bare Co(0001), HfCl4 adsorbed on a full inhibitor layer of (dimethylamino)trimethylsilane (bound by SiMe3(NMe2) → SiC5H14N* + ½ H2; 2.0 per nm²), 1.47 nm² cell, gas at 10 Pa by transition-state theory on optB88-vdW//r²SCAN+rVV10 (remark: not checked against measurements; it binds more strongly between the inhibitors; with estimated vibrations) -> lg θ<sub>eq</sub> for molecular adsorption at 250 °C, with no reactions considered -5.9